First-principles data

According to GGA-PBE, tetragonal Al12Hf3Sc [P4mm, No. 99] (uniaxial strain ε = -3% along [001]) has a volume of 17 Å³/atom.
At the PW91 level, monoclinic GeSSe [Cc, No. 9] (remark: doubtful) shows a hole mass (harmonic mean over directions) of 0.944 m_e.
At the r²SCAN level, triclinic InAlGa2Y2N6 [P1, No. 1] (biaxial ε∥ = -0.8%, (001) plane) shows a mean electron mass of 0.36 m_e.
At the RPBE level, trigonal MgCd3Se3Te [P3m1, No. 156] shows a calculated band gap of 0.9 eV.